DFT results

GaN (gallium mononitride), isolated sheet; revPBE+D3(BJ); E_vac − E_CBM 2.99 eV
TeMoO6, isolated sheet, using the WMoO6 cell parameters; r2SCAN+SOC (remark: doubtful); E_vac − E_CBM 7.78 eV
BiSb3Se2Te4, isolated sheet, uniaxial Δa/a_0 = +0.5%, with a the shortest lattice vector; PBEsol; E_vac − E_CBM 4.47 eV
PbO (plumbous oxide), isolated sheet; PBEsol; E_vac − E_CBM 2.05 eV